{"formula": "Pb2Sn2S2TeSe", "sg": "P4/mmm", "xc": "DFT (LDA)", "mixing energy relative to PbSnSSe and PbSnSTe in the P4/mmm structure [meV/atom]": 12.92}